Computed values

We ran DFT-r2SCAN on the V$_\text{Al}^{0}$ defect in Al$_{2}$Ru [#139] (calculated in a cell of 27 atoms) and found that its average outward movement of the atoms coordinating the defect site is -0.017 Å and its maximum atomic displacement in the host lattice is 0.161 Å.
We ran DFT-PBE on the V$_\text{Ta}^{0}$ defect in TaZrC$_{2}$ [#166] (calculated in a cell of 28 atoms) and found that its average outward movement of the atoms coordinating the defect site is 0.111 Å and its maximum atomic displacement in the host lattice is 0.119 Å.
When the V$_\text{Ga}^{0}$ defect (6-fold site) in Ga$_{4}$Ru$_{3}$ [#2] (calculated in a cell of 35 atoms) is calculated with DFT-PBEsol, the average outward movement of the atoms coordinating the defect site is -0.077 Å and the maximum atomic displacement in the host lattice is 0.285 Å.
When the V$_\text{N}^{0}$ defect (next to 1 Al and 3 Sc) in AlGaSc$_{2}$N$_{4}$ [#156] (calculated in a cell of 32 atoms) is calculated with DFT-PBEsol, the average outward movement of the atoms coordinating the defect site is -0.043 Å and the maximum atomic displacement in the host lattice is 0.058 Å.
We ran DFT-PBEsol on the V$_\text{Pt}^{0}$ defect in InPt$_{4}$La [#216] (calculated in a cell of 24 atoms) and found that its average outward movement of the atoms coordinating the defect site is -0.018 Å and its maximum atomic displacement in the host lattice is 0.295 Å.
We ran DFT-PBEsol on a neutral Hf-on-Ti antisite in CuHfTiSb3 [Pmm2] (24-atom cell) and found that its average outward movement of the atoms coordinating the defect site is 0.053 Å and its maximum atomic displacement in the host lattice is 0.067 Å.
We ran DFT-PBE on the V$_\text{Hf}^{0}$ defect in WHfLi$_{2}$O$_{6}$ [#146] (calculated in a cell of 40 atoms) and found that its average outward movement of the atoms coordinating the defect site is 0.210 Å and its maximum atomic displacement in the host lattice is 0.719 Å.
When the V$_\text{Al}^{0}$ defect (11-fold site) in Al$_{3}$Pd$_{2}$ [#12] (biaxial ε$_{∥}$ = -1.5% on (11$\bar{2}$0), 30 atoms/cell) is calculated with DFT-PBEsol, the average outward movement of the atoms coordinating the defect site is -0.033 Å and the maximum atomic displacement in the host lattice is 0.131 Å.
We ran PBE+D3(BJ) on a neutral Te-on-Bi antisite (site 1 of 2) in Bi2InSbTe6 [Cm] (30-atom cell) and found that its average outward movement of the atoms coordinating the defect site is -0.045 Å and its maximum atomic displacement in the host lattice is 0.083 Å.
We ran DFT-r2SCAN on the V$_\text{C}^{0}$ defect in PtNa$_{2}$C$_{2}$ [#164] (calculated in a cell of 30 atoms) and found that its average outward movement of the atoms coordinating the defect site is -0.279 Å and its maximum atomic displacement in the host lattice is 0.287 Å.
When a neutral Ni vacancy (next to 4 Ni) in Ni23B6 [Fm-3m] (29-atom cell) is calculated with DFT-PBE, the average outward movement of the atoms coordinating the defect site is -0.128 Å and the maximum atomic displacement in the host lattice is 0.128 Å.
We ran DFT-r2SCAN on the V$_\text{In}^{0}$ defect (site 2 of 2) in Al$_{2}$InSb$_{3}$ [#1] (calculated in a cell of 24 atoms) and found that its average outward movement of the atoms coordinating the defect site is -0.221 Å and its maximum atomic displacement in the host lattice is 0.311 Å.